{"formula": "underdense amorphous InGaZnO4 of density 4.75 g/cm³", "case": "O atom (bonded to 2 Ga and 1 Zn at 1.82 to 2.10 Å), defect-free, quenched sample 4", "xc": "r²SCAN", "remark": "such values missed their lab check; a learned potential made the glass", "quadrupole coupling C_Q of ¹⁷O [MHz]": 5.39, "field-gradient asymmetry η": 0.81}
{"formula": "amorphous oxide with a metal composition of In:Ga:Zn = 5:1:6", "case": "O atom (bonded to 1 In and 3 Zn; 2.41 Å from the defect) at interstitial H (charge +1; as a hydroxyl; nearest metals Zn at 2.2 Å, Zn at 2.3 Å, Zn at 2.4 Å, In at 2.8 Å and In at 2.9 Å)", "xc": "r²SCAN", "remark": "such values missed their lab check; a learned potential made the glass; the sign means little, as η is near 1", "quadrupole coupling C_Q of ¹⁷O [MHz]": 1.72, "field-gradient asymmetry η": 0.94}
{"formula": "amorphous oxide with a metal composition of In:Ga:Zn = 2:1:1", "case": "O atom (bonded to 1 In and 3 Zn; 3.91 Å from the defect) at an O vacancy (charge 0; the missing O was bonded to 1 In, 1 Ga and 2 Zn; nearest metals In at 1.5 Å, Ga at 1.8 Å, Zn at 1.8 Å, Zn at 2.8 Å and Ga at 3.7 Å)", "xc": "LAK on r²SCAN geometries", "remark": "such values missed their lab check; a learned potential made the glass; the sign means little, as η is near 1", "quadrupole coupling C_Q of ¹⁷O [MHz]": -1.69}
{"formula": "amorphous Ga2O3", "case": "O atom (bonded to 3 Ga; 3.95 Å from the defect) at interstitial H (charge -1; as a hydroxyl; nearest metals Ga at 2.4 Å, Ga at 2.7 Å, Ga at 3.6 Å, Ga at 3.7 Å and Ga at 3.7 Å)", "xc": "LAK on r²SCAN geometries", "remark": "such values missed their lab check; a learned potential made the glass; metals trap two of the electrons, and in HSE06 such forms are almost never as stable as charge +1", "quadrupole coupling C_Q of ¹⁷O [MHz]": 5.45}